Calculated properties

Within hybrid DFT (HSE06), an Al atom (bonded to 5 O at 1.75 to 1.91 Å; 2.3 Å from the defect's centre; 5.3 Å into the amorphous Al2O3 from the interface) at interstitial H (charge +1; 3.6 Å into the amorphous Al2O3 from the interface) in a stack of amorphous Al2O3 on amorphous In3GaZn2O8 (remark: one small model of the interface; includes a wider rearrangement of the stack) is found to have a ground-state intrinsic atomic orbital (IAO) charge on the aluminum atom of 1.34 e.